According to DFT-PBE, Ag2Br3 in R-3c has a calculated energy gap of 0.00 eV.
At the DFT-r2SCAN level, ordered W0.5Mo0.5O3 in P4/mmm shows a calculated energy gap of 0.18 eV.